Simulation summary

| Formula | Space group | Method | Result |
|---|---|---|---|
| La2Ni5Pt5 | Pmmm | DFT (r2SCAN) | per-atom electron population of the occupied La(5d) states 2.2; EF-referenced center of mass of the occupied La 5d partial DOS -3.17 eV; per-atom electron population of the occupied La(4f) states 0.2; EF-referenced center of mass of the occupied La 4f partial DOS -2.15 eV; per-atom electron population of the occupied Ni(3d) states 8.8; EF-referenced center of mass of the occupied Ni 3d partial DOS -1.73 eV |
| NaSrCuS2 | P2/c | DFT (r2SCAN) | absolute value of the nuclear quadrupole coupling constant of strontium 14.8 MHz; max. NQR freq. (Sr) 2.47 MHz; electric field gradient Vzz at Cu -11.2 ×10²¹ V/m²; EFG asymmetry (Cu) 0.05; absolute value of the nuclear quadrupole coupling constant of copper 59.5 MHz; max. NQR freq. (Cu) 29.8 MHz |
| CaYIO6 | P-31c | hybrid DFT (HSE06) | computed energy band gap 4.67 eV |
| C13H14Cl2F6N3P | P-1 | r²SCAN+rVV10 | formation enthalpy -0.60 eV/atom |
| Ca2Pd3AuSi4 | P-4m2 | DFT (r2SCAN) | partial DOS of Ca 3d states at EF per eV and Ca atom 0.39; partial DOS of Pd 4d states at EF per eV and Pd atom 0.34; partial DOS of Au 5d states at EF per eV and Au atom 0.14; partial DOS of Si 3p states at EF per eV and Si atom 0.47 |
| SrPdCl6 | R-3m | hybrid DFT (HSE06) | computed energy band gap 1.75 eV |
| Na2FePdO4 | P2/m | r²SCAN+U | electric field gradient Vzz at Fe -6.00 ×10²¹ V/m²; EFG asymmetry (Fe) 0.54 |
| CsPdCr2O8 | P-3 | DFT (r2SCAN) | splitting between the top valence band and the next same-spin band 0.83 eV |